Calculated properties

* Y4TaN5 (I4), As substituting for N (6-fold site), 1 in 20: SCAN+rVV10 electronic density of states near the Fermi level (within about 0.4 eV) 0.233 states/eV per atom
* Ba2Ir3O9 (I23), Ir-site Sb, 1 in 6: r²SCAN+D3(BJ) electronic density of states near the Fermi level (within about 0.4 eV) 0.446 states/eV per atom